DFT results

* amorphous phase of SrTiO3, reaction Sr-O + H2O → Sr-OH + H-O of one molecule with one Sr-O bond, at one 2.76 Å bond picked for a low transition state, with the attacked Sr bonded to 7 O, and the leaving O to 2 Ti and 2 Sr at angles of 93°, 95° and 135° to the bond, with the molecule beside it, before it reacts: r2SCAN+rVV10 (remark: a learned potential made the glass; other bonds change too) Bader charge on Sr at the site of attack 1.65 e, net atomic charge of the leaving O from Bader analysis -1.34 e, net atomic charge of the molecule's O from Bader analysis -1.35 e, partial charge (Bader) on the transferred H 0.62 e